2H-TaS$_2$ (space group #194), Sb$_{\mathrm{S}}$, substitution level 1/16 by LDA (remark: doubtful: the cells may differ in a second way, such as a distortion that only some of them made, so their differences needn't come from the stated change) => electronic density of states near the Fermi level (within about 0.4 eV) 0.631 states/eV per atom
GdNi$_3$PdIn (space group #160) by r2SCAN => electronic density of states near the Fermi level (within about 0.4 eV) 0.689 states/eV per atom, electron spin polarization in an energy window around E$_F$ 13.65 %, maximum site-projected spin moment 6.834 μ_B